Simulation summary

Within r²SCAN on r²SCAN+rVV10 geometries, a surface Zr atom (bonded to 7 O, and to F of the adsorbate; 1.4 Å below the adsorbate-free surface's top heavy atom) beside reacted hexafluorobutadiene (split into C4F4 (on O and Zr) and 2 × F (on Zr)) on bare monoclinic ZrO2(-111) (coverage 0.75 per nm²) (remark: other products may be lower) is found to have an initial-state Bader charge of Zr (no core hole) of 2.65 e and a Q_Bader of Zr (final state, incl. core-hole charge) of 2.70 e.